Computed values

Formula; Space group; System; Method; Result
BaRaCaTeO6; F-43m; -; r2SCAN+D3(BJ); "lowest zone-center optical phonon frequency (negative if imaginary) 87.59 cm-1; mean clamped-ion dielectric constant 3.715; mean long-wavelength refractive index 1.927; birefringence Δn (ne − no) 0.000"
trigonal SnGeSi4; P3m1; uniaxially strained by -1.6% along [0001]; PET-MAD-S 1.6 (machine-learned potential); lowest zone-center optical phonon frequency (negative if imaginary) 38.26 cm-1
tetragonal La2CaGeN; P4/mmm; -; GGA-PBEsol; lowest zone-center optical phonon frequency (negative if imaginary) 69.62 cm-1
CaIn2O4; Cmcm; +1.5% biaxial strain in the (100) plane; r²SCAN; lowest zone-center optical phonon frequency (negative if imaginary) 53.51 cm-1
tetragonal Na2KSbO4; I-42m; -; SevenNet-0+D3(BJ) (machine-learned potential); lowest zone-center optical phonon frequency (negative if imaginary) 108.7 cm-1
MgZn4S3Te2; R3m; -; MACE-MPA-0 (machine-learned potential); lowest zone-center optical phonon frequency (negative if imaginary) 19.88 cm-1
hexagonal GaPtZr; P63/mmc; uniaxially strained by -0.75% along [11-20]; GGA-PBEsol; lowest zone-center optical phonon frequency (negative if imaginary) 56.64 cm-1
zinc-blende ZnSe; F-43m; +1.5% uniaxial strain along [001]; SOGGA; lowest zone-center optical phonon frequency (negative if imaginary) 211.3 cm-1